Simulation summary

Calculations on the yttrium thorium selenide Y₆ThSe₈ (Cmmm, orthorhombic) with r2SCAN yield a net magnetic moment of 0.00 μB per atom.